Simulation summary

Formula, Symmetry, Case, expt., Functional, Remark, Result
SrCaSbI (1 1 0) surface, P4/mmm, d_slab = 9.9 Å, -, HSE06+D4, -, theoretical minimum direct band gap 1.023 eV
NaMgAs (0 0 1) surface, P4/nmm, d_slab = 7.2 Å, -, MACE-MPA-0 (machine-learned potential), -, surface energy σ 0.28 J/m2
LaAgO2, P63/mmc, "La_Ag⁰ center, 32-site supercell, all Δμ = 0 relative to the elemental phases", -, r²SCAN+D4, -, defect formation energy -1.72 eV
titanium nitride (10-10) surface, P63/mmc, d_slab = 10.1 Å, TiN (Fm-3m): work function = 4.6 eV, PBE, -, vacuum work function 3.08 eV
Al3P2As (1 0 0) surface, Imm2, d_slab = 7.8 Å, -, PBE+D3(BJ), -, IP 5.63 eV
In4TeSeS2, -, "Te_S⁰ center (site 1 of 2) in a sheet, 32-atom host supercell", -, PBE, doubtful, EA 4.43 eV
TiGeO4, Cmmm, "(010) surface, 13.0 Å film", -, PBE, -, surface energy σ 0.74 J/m2
Mg2AlN2I, I-4m2, "neutral I vacancy, 30-atom cell, from the pure elements", -, r2SCAN, -, defect formation energy 1.96 eV